First-principles data

- Ca$_4$IrPt (001) surface (No. 15), slab thickness = 10.5 Å: DFT (PBEsol) mean density of states in a window of roughly ±0.2 eV centred on E$_F$ 0.555 states/eV per atom
- TiRuFeGe (110) surface (No. 216), slab thickness = 6.2 Å: DFT-LDA largest atomic spin magnetic moment 1.290 μ_B